Q: What does GGA-PBEsol give for SnMoW6 (Pm-3, cubic)?
A: The energy of formation is 0.26 eV/atom.

Q: What does GGA-PBEsol give for La4Al3GaO12 (P-1) (remark: without LO-TO splitting)?
A: The top optical phonon is 741 cm-1.

Task: estimate the HSE06 hybrid DFT result for CuZn2Ga (Pmm2) (remark: without LO-TO splitting).
Answer: top optical phonon 218 cm-1

Q: What does HSE06 hybrid DFT give for Zn2Si (Fm-3m, cubic)?
A: The energy of formation is 0.12 eV/atom.